Simulation summary

ZrHf2TaN4 (space group P2/m), on the lattice of ZrTi2TaN4 by DFT-HSE06 → density of states within about 0.2 eV of the Fermi energy 0.304 states/eV per atom
Zr2NbN3 (space group Immm) by SOGGA → density of states within about 0.2 eV of the Fermi energy 0.344 states/eV per atom
RuRhAl₂ (space group Fm3̄m), on the lattice of RuNiAl2 by MS1 → density of states within about 0.2 eV of the Fermi energy 0.240 states/eV per atom, average band velocity magnitude at EF 9.526 10⁵ m/s
ZrCuIn (space group P63mc) by rev-vdW-DF2 → density of states within about 0.2 eV of the Fermi energy 0.313 states/eV per atom
TiCrNiAl (space group F-43m), +1.2% uniaxial strain along [001] by WC → density of states within about 0.2 eV of the Fermi energy 1.761 states/eV per atom, average band velocity magnitude at EF 1.307 10⁵ m/s, spin polarization P close to the Fermi level -63.04 %, max. atomic spin moment ms 1.433 μ_B
CrPd₄ (space group I4/m) by DFT (LDA) (remark: not the ground state) → density of states within about 0.2 eV of the Fermi energy 1.403 states/eV per atom, spin polarization P close to the Fermi level 56.18 %, max. atomic spin moment ms 2.757 μ_B
Zr₂AuGa (space group I4/mmm) by DFT-r2SCAN → density of states within about 0.2 eV of the Fermi energy 0.850 states/eV per atom, average band velocity magnitude at EF 4.344 10⁵ m/s, free-carrier plasma energy in the c direction 4.102 eV, orientation-averaged ρλ product 9.657 10⁻¹⁶ Ω m², resistivity–mean free path product in the basal plane 8.119 10⁻¹⁶ Ω m², (ρλ)_c 15.55 10⁻¹⁶ Ω m²
Zr₂AlO (space group P6₃/mmc) by DFT-HSE06 → density of states within about 0.2 eV of the Fermi energy 0.435 states/eV per atom
L12 TiRh₃, +1.5% uniaxial strain along [111] by DFT-r2SCAN → density of states within about 0.2 eV of the Fermi energy 0.865 states/eV per atom, average band velocity magnitude at EF 4.263 10⁵ m/s, ΔE vs. the undeformed cell 4.226 meV/atom, uniaxial stress (+ tensile, − compressive) 6.347 GPa
ScSbTe (space group P4/nmm) by DFT-PBEsol → density of states within about 0.2 eV of the Fermi energy 0.450 states/eV per atom, direction-averaged Drude plasma frequency 4.823 eV, basal-plane Drude plasma energy ħω_p 5.672 eV, free-carrier plasma energy in the c direction 2.329 eV, orientation-averaged ρλ product 16.07 10⁻¹⁶ Ω m², resistivity–mean free path product in the basal plane 11.91 10⁻¹⁶ Ω m²
Cu₂SnTe₃ (space group Imm2), +0.8% biaxial strain in the (001) plane by DFT-PBEsol → density of states within about 0.2 eV of the Fermi energy 0.151 states/eV per atom, ΔE vs. the undeformed cell 0.668 meV/atom, mean in-plane stress (negative in compression) 0.473 GPa
In2PtAg (space group P4/mmm) by DFT-PBEsol → density of states within about 0.2 eV of the Fermi energy 0.284 states/eV per atom, direction-averaged Drude plasma frequency 6.697 eV, basal-plane Drude plasma energy ħω_p 6.581 eV, free-carrier plasma energy in the c direction 6.924 eV, orientation-averaged ρλ product 12.47 10⁻¹⁶ Ω m², resistivity–mean free path product in the basal plane 13.04 10⁻¹⁶ Ω m²